First-principles data

Calculations on the gas-phase reaction Nb(NtBu)Et3 → Nb(NtBu)Et2 + Et with ωB97M(2)//PBE0-D3(BJ) (remark: not checked against measurements) yield a bond strength as the dissociation enthalpy at T = 298 K of 274.1 kJ/mol.

With LAK on r²SCAN geometries, we obtain for a Ga atom (neighbours O at 1.86, 1.89, 2.00, 2.03, 2.08 and 2.24 Å; nearest metal Ga at 2.77 Å; 4.28 Å from the defect) at interstitial H (charge 0; as H on metal; nearest metals Ga at 2.0 Å, Ga at 2.7 Å, Ga at 2.8 Å, Ga at 3.0 Å and Ga at 3.1 Å) in amorphous ternary oxide containing indium and gallium in a mole ratio of 1 to 2 (remark: a learned potential made the glass; the isotropic part lacks core polarization; this form is never the stable one in HSE06) a Fermi contact term of the ⁶⁹Ga nucleus of 17.9 MHz, a smallest-magnitude principal value of the ⁶⁹Ga hyperfine tensor of 16.9 MHz, a principal ⁶⁹Ga HFCC (middle in magnitude) of 16.9 MHz and a largest-magnitude principal value of the ⁶⁹Ga hyperfine tensor of 20.0 MHz.

Calculations on surface decomposition of WOCl$_{2}$* to WOCl* + Cl* on the Si termination of tetragonal-phase WSi$_{2}$(112) with optB88-vdW//rev-vdW-DF2 (remark: this method puts whole depositions too far uphill) yield a ΔE$_{rxn}$ (species adsorbed separately) of -1.03 eV.

With r²SCAN, we obtain for an ordered alloy with Sb on 1 of 16 Si sites in Si (Fd-3m) (neutral Si15Sb cell of symmetry F-43m, in shear on (111) along [11-2], other stresses relaxed) a relative change in shear-plane spacing at 1.4% shear strain of 0.0 %, a relative change in shear-plane spacing at 3.5% shear strain of 0.1 %, a relative change in shear-plane spacing at 7% shear strain of 0.3 %, a relative change in shear-plane spacing at 10.5% shear strain of 0.6 %, a relative change in shear-plane spacing at 14% shear strain of 0.7 % and a relative change in shear-plane spacing at 17.5% shear strain of 0.8 %.

With r²SCAN+rVV10, we obtain for Er-doped m-HfO$_{2}$ (P21/c), 6.25 cat% Er, with 1.56% compensating O vacancies (film constrained in plane to the (111) net of the polar phase, biaxially strained by +2%, own lowest-energy orientation, alloy modeled by one Hf$_{30}$Er$_{2}$O$_{63}$ SQS) an average transverse effective charge Z*$_{T}$ of Er of 3.86 e, an average transverse effective charge Z*$_{T}$ of Hf of 5.12 e and an average transverse effective charge Z*$_{T}$ of O of -2.56 e.

Calculations on an O atom (bonded to 3 Al at 1.77 to 1.89 Å; 4.1 Å into the amorphous Al2O3 from the interface) in a stack of amorphous Al$_{2}$O$_{3}$ film on amorphous Si$_{3}$N$_{4}$ with r²SCAN ΔSCF on HSE06 geometries (remark: atoms' shifts narrowly missed their lab check; one small model of the interface) yield a ΔBE(O 1s) vs. the amorphous Al$_{2}$O$_{3}$ interior mean of 0.07 eV.

With transition-state theory on PBEsol with r²SCAN+rVV10's prefactor, we obtain for a single W adatom on 2 ML pseudomorphic Mo/W(110) (remark: not checked against measurements; the added element's arrangement is assumed) an adatom hop rate per path along the easy diffusion direction at 25 °C of 0.35 s⁻¹, an adatom hop rate per path along the easy diffusion direction at 100 °C of 120 s⁻¹, an adatom hop rate per path along the easy diffusion direction at 250 °C of 98000 s⁻¹ and an adatom hop rate per path along the easy diffusion direction at 400 °C of 4e+06 s⁻¹.

With LAK with a full core hole on r²SCAN geometries, we obtain for an O atom (neighbours Zn at 2.02 Å (which has 4 O), Zn at 2.04 Å (4 O), In at 2.18 Å (5 O), In at 2.21 Å (6 O)) in amorphous indium gallium zinc oxide with an atomic ratio of In:Ga:Zn = 5:1:3 (defect-free quenched configuration #3, spectral broadening 1 eV, measured ZnO peak used as the energy calibration standard) (remark: such values missed their lab check; a learned potential made the glass) an O K-edge absorption onset at a cross section of 0.25 Mb of 531.48 eV, a center of gravity of the O K-edge absorption from 528 to 548 eV of 538.41 eV, an oxygen K-edge absorption peak energy (1st of 5 peaks) of 532.7 eV, an O K-edge absorption peak energy (2nd of 5 peaks) of 535.6 eV, an O K-edge XAS peak energy E$_{peak}$ (3rd of 5) of 539.1 eV and an E$_{peak}$ (O K-edge XAS, peak 4 of 5) of 543.5 eV.

With rev-vdW-DF2, we obtain for AlCl3 adsorbed on Al-terminated RuAl(100) precovered with 3.1 (Cp) per nm² (1.61 nm² cell) (remark: an adsorbed state may be short-lived) a net QTAIM charge on the adsorbate of -0.07 e, a work-function difference between the surface with and without the adsorbate of 1.07 eV and an upper end of the adsorbate's harmonic vibrational spectrum of 531 cm-1.

Calculations on a Si atom (bonded to 1 O at 1.64 Å and 3 Si at 2.44 to 2.48 Å; 1.4 Å from the defect's centre; 1.3 Å into the Si from the interface) at an O vacancy (charge 0; 0.9 Å into the Si from the interface) in a stack of SiO$_{2}$ film on the Si(001) substrate in model 2 with HSE06 ΔSCF (remark: atoms' shifts narrowly missed their lab check; one small model of the interface; the frozen core made Si's shifts 12% too large in test molecules) yield a defect-induced shift in the Si 2p binding energy of the same atom of -0.51 eV.

Calculations on CH$_{3}$CC* on Al/Ni-terminated NiAl(110) with RPBE//rev-vdW-DF2 (remark: the same calculation in rev-vdW-DF2 missed its lab check) yield a formation energy referenced to gas-phase CH$_{4}$ and H$_{2}$ of 4.51 eV.

With PBEsol ΔSCF on r²SCAN+rVV10 geometries, we obtain for an O atom (bonded to C) of intact adsorbed CO2 on bare NiSi (010) substrate (Pnma axes, b < a, c) (surface concentration Γ = 0.89 nm⁻²) (remark: its lab check passed, but had no case like this; the thin slab distorts; the surface is metastable, as it has a lower form) a BE(O 1s) relative to the Fermi edge with single-line experimental calibration of 530.66 eV.

With scalar-relativistic PBE0, we obtain for a pair of neutral B and Ca atoms in vacuum (lowest state found, E(AB) − E(A) − E(B)) (remark: not checked against measurements) a potential energy of interaction with the atoms 0.1 Å apart of 7533.2 eV, a potential energy of interaction with the atoms 0.125 Å apart of 5306.8 eV, a potential energy of interaction with the atoms 0.15 Å apart of 3936.7 eV, a potential energy of interaction with the atoms 0.2 Å apart of 2373.3 eV, a potential energy of interaction with the atoms 0.25 Å apart of 1522.2 eV and a potential energy of interaction with the atoms 0.3 Å apart of 1015.7 eV.

Calculations on the surface step MoO$_{2}$(CH$_{3}$)Br* + H* → MoO$_{2}$Br* + CH$_{4}$* on the (321) face of molybdenum with RPBE//rev-vdW-DF2 (remark: only an estimate, as no saddle converged) yield an E$_{act}$ vs. separately adsorbed reactants of 1.44 eV.

With CCSD(T)//ωB97X-D3(BJ), we obtain for the dissociative attachment process e + HfCl$_{2}$ → Cl⁻ + HfCl in the gas phase (remark: not checked against measurements; spin-contaminated) a thermochemical threshold E$_{th}$(0 K) of 1.63 eV.

Calculations on the gas-phase dissociation Fe(CO)3(NCMe) → Fe(CO)3 + MeCN (NCMe: acetonitrile) with r²SCAN-D4//ωB97X-D3(BJ) (remark: not checked against measurements) yield a BDE(0 K) of 1.41 eV.

With r²SCAN ΔSCF on r²SCAN+rVV10 geometries, we obtain for a Cl atom (in C3H7Cl2Si; bonded to Si; accepting an H bond from O) of reacted Si(nPr)Cl3 (split into C3H7Cl2Si (on Hf and O) and Cl (on Hf)) on hydroxylated (-111) surface of monoclinic HfO$_{2}$ with 2.3 terminal and 2.3 bridging OH groups per nm² (surface concentration Γ = 0.76 nm⁻²) (remark: its lab check passed, but had no case like this; other products may be lower) a Cl 2p3/2 core-electron binding energy (CEBE) from the adsorbate-free substrate's vacuum level on a scale anchored to one measured line of 205.11 eV.

Calculations on gaseous LiI (name: lithium iodide) with binary-encounter-Bethe (BEB) theory on Hartree-Fock orbitals with an ωB97M-V threshold (remark: not checked against measurements) yield a total ionization cross section at an incident electron energy of 70 eV of 8.73 Å², a total ionization cross section at an incident electron energy of 100 eV of 7.68 Å², a total ionization cross section at an incident electron energy of 200 eV of 5.32 Å², a total ionization cross section at an incident electron energy of 500 eV of 2.83 Å² and a total ionization cross section at an incident electron energy of 1000 eV of 1.65 Å².

With r²SCAN+rVV10, we obtain for the reaction [C2H3O2]* + HfCp(OMe)3 → OMe* + [C2H3O2]Hf(C5H5)(OMe)2 (HfCp(OMe)3 = (cyclopentadienyl)trimethoxohafnium) at a full inhibitor layer of acetic acid (bound by AcOH + OH* → C2H3O2* + H2O; 3.4 per nm²) on amorphous SiO$_{2}$ film surface with an areal OH density of 4.1/nm² (1.45 nm² of surface per supercell) (remark: one patch of a glass that a learned potential made; the slab has a lower form) a shorter active Hf-O distance in the transition state of 2.08 Å, a longer of the two reacting Hf-O distances at the TS of 2.84 Å, a shorter active O-Si distance in the transition state of 1.70 Å and a longer of the two reacting O-Si distances at the TS of 2.01 Å.

Calculations on the Frank partial bounding an intrinsic stacking fault in boron arsenide (BAs) (F-43m, #216) (Burgers vector 1/3⟨111⟩, line along ⟨110⟩, fault plane (111), core structure: 5/7 ring, with every atom fourfold, dipole array with cores 14 Å apart) with dielectric-dependent r²SCAN hybrid on r²SCAN geometries (remark: the same calculation in HSE06 missed its lab check; the cell has little or no gap, so it may not be converged; an electronic state is unsure) yield a highest occupied level relative to the bulk VBM, over both cores (bulk band gap 1.9 eV) of 0.18 eV and a lowest unoccupied level relative to the bulk VBM (over both cores, bulk band gap 1.9 eV) of 0.65 eV.

Calculations on the reaction O-H* + Ru(EtCp)2 → O-Ru(EtCp)* + EtCpH (Ru(EtCp)2 = bis(ethylcyclopentadienyl)ruthenium) at a full inhibitor layer of pyridine (bound by pyridine + H* → C5H6N*; 1.4 per nm²) on amorphous TiO$_{2}$ film surface with an areal OH density of 4.1/nm² (1.46 nm² of surface per supercell) with r²SCAN+rVV10 (remark: one patch of a glass that a learned potential made; the reference layer relaxed to a lower form) yield a reacting H···C separation at the transition state of 1.36 Å, a reacting Ru···O separation at the transition state of 2.09 Å, a reacting O···H separation at the transition state of 1.26 Å, a minimum reacting Ru-C separation at the transition state among 5 of 2.16 Å and a reacting Ru-C distance at the transition state, longest of 5 of 3.08 Å.

Calculations on the second transition state in the aqueous cleavage of the Si-Si bond of Si(OSiH3)2(SiH3)-SiH3 (a cluster model of silicon under its native oxide) by water (3 further explicit waters, in pure water, direct path with no adduct; at this point: 3 H transfers) with ωB97M-V/SMD//B3LYP-D4 yield an intrinsic atomic orbital (IAO) charge on the Si center of 1.50 e and a net atomic charge of the leaving Si from IAO population analysis of -0.09 e.

Calculations on a free-standing (001) nanofilm (thickness 0.63 nm) of iridium monosilicide (IrSi) (Pnma, #62) (8 atomic layers thick, terminated on each side by Si 0.89 Å above the next Ir plane before relaxation, current in the [010] direction at 300 K) with RPBE on rescaled r²SCAN geometries (remark: not checked against measurements) yield a G$_{ball}$/W (ΔE$_{F}$ = -0.2 eV) of 5.84 G₀/nm, a G$_{ball}$/W (ΔE$_{F}$ = -0.1 eV) of 3.66 G₀/nm, a G$_{ball}$/W (ΔE$_{F}$ = +0.1 eV) of 5.39 G₀/nm and a G$_{ball}$/W (ΔE$_{F}$ = +0.2 eV) of 5.74 G₀/nm.

With HSE06 on r²SCAN geometries, we obtain for Al_Si at an a-type edge threading dislocation in silicon carbide (SiC) (P6$_{3}$mc, #186) (4H, Burgers vector b = 1/3⟨11-20⟩, dislocation line ∥ [0001], (1-100) glide plane, most stable core found, one defect every 10.1 Å along the dislocation) (remark: not checked against measurements) a thermodynamically stable defect charge state at the core, midgap Fermi level of -1 e, an equilibrium charge state q in the bulk for E$_{F}$ = E$_{VBM}$ + E$_{g}$/2 of -1 e, a charge transition level ε(0/-1) at the dislocation core, relative to the bulk VBM of 1.34 eV and a bulk defect level (0/-1) above E$_{v}$ of 0.11 eV.

Calculations on a C atom (bonded to H and 2 O) of intact adsorbed HCOOH on F-terminated amorphous Al$_{2}$O$_{3}$ (7.2 F nm⁻²) (surface concentration Γ = 0.90 nm⁻²) with r²SCAN ΔSCF on r²SCAN+rVV10 geometries (remark: not checked against measurements; one small patch, and a learned potential made the glass; the surface is metastable, as it has a lower form) yield an initial-state part of the C 1s shift (relative to C bonded to H and 2 O in gaseous HCOOH) of 2.55 eV.

Calculations on the rutile phase of TiO$_{2}$ ((100) film strained 25% of the way to the lattice of RhO2, space group Pnn2, the ideal rutile cell's axes) with GGA-PBEsol (remark: not checked against measurements; functionals disagree on whether it's polar; undoped rutile TiO2 comes out much too soft) yield a mean polar off-centring of titanium along the a axis of 0.000 Å, an average b-axis polar displacement of titanium atoms of 0.000 Å and an average Ti polar off-centering along c of 0.061 Å.

Calculations on O-site F in amorphous In-Zn mixed oxide ([In]:[Zn] = 1:3) (charge -1, as a fluoride ion, with two electrons trapped near it, with F bonded to Zn at 2.05 Å, In at 2.18 Å, Zn at 2.28 Å, Zn at 2.32 Å) with r²SCAN (remark: a learned potential made the glass; in a larger cell the conduction band may take its electrons) yield a highest harmonic frequency from a partial Hessian of the defect atoms only of 342 cm-1 and a q$_{Bader}$ of that F of -0.80 e.

With r²SCAN ΔSCF on r²SCAN+rVV10 geometries, we obtain for a Br atom (in AlBr2; bonded to Al; accepting 3 H bonds from N; one of 2 alike) of the adsorbed product of the step N-H* + AlBr3 → N-AlBr2* + HBr on AlN(10-10) with one NH$_{2}$ on each surface Al atom and one H on each surface N atom (surface concentration Γ = 1.08 nm⁻²) (remark: its lab check passed, but had no case like this; the product may have lower forms) a Br 3d5/2 core-electron binding energy (CEBE) from the adsorbate-free substrate's vacuum level on a scale anchored to one measured line of 73.24 eV.

With LAK on r²SCAN geometries, we obtain for an In atom (bonded to 6 O; 2.63 Å from the defect) at interstitial H (charge +1; as a hydroxyl; nearest metals Ga at 2.4 Å, In at 2.6 Å, In at 2.6 Å, Zn at 2.7 Å and In at 2.8 Å) in amorphous indium gallium zinc oxide with an atomic ratio of In:Ga:Zn = 3:1:2 (remark: such values missed their lab check, which had only other elements; a learned potential made the glass) a nuclear quadrupole interaction constant C_Q(¹¹⁵In) of -136 MHz.

Calculations on an O atom (bonded to C and Nb; one of 5 alike) of gaseous pentaethoxoniobium (Nb(OEt)5) (free molecule) with PBEsol ΔSCF on r²SCAN+rVV10 geometries (remark: its lab check passed, but lacked some of these elements) yield an O 1s XPS binding energy on the vacuum scale with single-line experimental calibration of 536.61 eV and an O 1s CLS relative to O coordinated to 2 H in an isolated H$_{2}$O molecule of -3.30 eV.

Calculations on polar orthorhombic (Pca21) Hf$_{0.5}$Zr$_{0.5}$O$_{2}$ with Ca on 3.12% of the cation sites and compensating vacancies on 1.56% of the O sites ((111) film, biaxial strain ε = -2%, one quasi-random cation arrangement in a Zr$_{16}$Hf$_{15}$CaO$_{63}$ cell) with r²SCAN+rVV10 yield a volume/cation of 32.94 Å³, a mean polar off-site displacement of the anion sublattice from fluorite of 0.283 Å and an average biaxial film stress σ$_{f}$ (compressive negative) of -8.0 GPa.

With a collision-limit estimate on r²SCAN-D4//PBE0-D3(BJ), we obtain for the gas-phase reaction RhCp(CO)(PEt3) → RhCp(PEt3) + CO (remark: not checked against measurements; a ground state's spin is unsure) an upper-limit estimate of log10(k$_{∞}$ / s⁻¹) at T = 200 °C of -12.7, an upper-limit estimate of log10(k$_{∞}$ / s⁻¹) at T = 300 °C of -7.3 and an upper-limit estimate of log10(k$_{∞}$ / s⁻¹) at T = 400 °C of -3.6.